Simulation summary

## reaction AlH3(N(CH3)3)* → AlH3* + N(CH3)3* on Mo(110) precovered with 3.6 N(CH3)2 per nm², 1.12 nm² of surface per periodic cell
r²SCAN+rVV10//rev-vdW-DF2 results
remark: the same calculation in rev-vdW-DF2 missed its lab check on clean surfaces' barriers; the layer rearranges into a higher form than its reference, and a lower one may exist; it may split as it lands; no saddle, and the path may rise further
energy barrier of the proposed pathway from the adsorbed reactant: 1.85 eV

## aqueous Zn–Se oxidation reaction between H₂O₂ and the Zn(OH)(H₂O)₂–SeH molecular cluster model of ZnSe, 3 extra explicit H2O, [etchant] = 1 M, multistep oxidation pathway
r²SCAN-D4/SMD//B3LYP-D4 results
remark: this method missed its lab check; the metal has fewer neighbors than in many solids, so may react far more easily than its film; the metal may hold too few waters; ωB97M-V's barriers on metals are below measured ones
overall free-energy barrier ΔG‡ (25 °C, largest climb from the reactants or any earlier minimum): 63.4 kJ mol⁻¹
log10 of the per-bond transition state theory rate in s⁻¹ at 25 °C in 1 M etchant: 1.7

## amorphous mixed oxide of indium, gallium and zinc in the atomic proportions 1:2:1, Zn atom (bonded to 5 O at 1.93 to 2.18 Å), melt-quench model no. 8, without defects
r²SCAN results
remark: such values missed their lab check; a learned potential made the glass
⁶⁷Zn quadrupole coupling C_Q (eQV_zz/h): -17.4 MHz
ηQ: 0.48

## amorphous mixed oxide of indium, gallium and zinc in the atomic proportions 1:3:6, O atom (bonded to 1 Ga and 2 Zn; 3.12 Å from the defect) (the lower in coupling of 2 such) at interstitial H (charge -1; as H on metal; nearest metals Zn at 1.7 Å, Zn at 1.7 Å, Zn at 3.1 Å, Zn at 3.1 Å and Zn at 3.3 Å)
HSE06 on r²SCAN geometries results
remark: such values missed their lab check; a learned potential made the glass; usually not the lowest form at this charge
¹⁷O quadrupole coupling C_Q (eQV_zz/h): 3.89 MHz

## In₂O₃ (amorphous), O atom (bonded to 4 In; 2.63 Å from the defect) at an O vacancy holding one H (charge -1; as H on metal; the missing O was bonded to 4 In; nearest metals In at 1.9 Å, In at 2.2 Å, In at 2.4 Å, In at 2.4 Å and In at 3.4 Å)
r²SCAN results
remark: not checked against measurements; a learned potential made the glass; it may ionize in a larger cell; metals trap two of the electrons, and in HSE06 such forms are almost never as stable as charge +1; includes a lasting rearrangement of the glass; without the cell's charged background, about 0.2 eV higher per unit of positive charge; with the core hole its sign may differ
O 1s XPS binding energy shift (initial-state approximation) referenced to the mean of all O sites in the defect-free film: 0.00 eV
initial-state O 1s core-level shift (CLS) from the same atom's binding energy in the pristine structure: 0.16 eV

## O interstitial near the o-Hf₀.₅Zr₀.₅O₂(100)/a-Al₂O₃ interface, 4.7 Å into the orthorhombic Hf0.5Zr0.5O2 from interface 2, bonded to 1 Hf + 2 Zr at charge 0, bonded to 2 Hf + 2 Zr at charge -2
TASK results
remark: one site in one model; the defect moves or rebonds away from this site; its depth differs with its charge; the same calculation in HSE06 missed its lab check
Hubbard U of the defect level, U_eff, with q = -1 as the middle charge state: -0.87 eV

## (101) face of α-cristobalite (SiO₂) bearing 4.9 single silanols (≡Si–OH) per square nanometre, reaction O-AlEt2* + N2O → O-AlEt(OEt)* + N2 (oxidant's insertion; following O-H* + AlEt3 → O-AlEt2* + C2H6; the grafted Al is bonded to one O and one OH of the surface), calculated in a cell of 1.63 square nanometers
r²SCAN+rVV10 results
calculated HOMO–LUMO gap of the thin slab after reaction (including surface states, any gaseous by-product removed): 4.81 eV

## adsorbate-free monoclinic HfO₂(1̄11), band of the antisymmetric C-H stretch of CH3 bonded to Si (3 modes per cell) at the reacting site after the step SiMe2(NMe2)2 → SiMe2(NMe2)* + NMe2*, cell covering 1.3 square nanometres
r²SCAN+rVV10 results
remark: not checked against measurements; the product may have lower forms
integrated IR absorption intensity per cell, polarised along the surface normal: 9.0 km/mol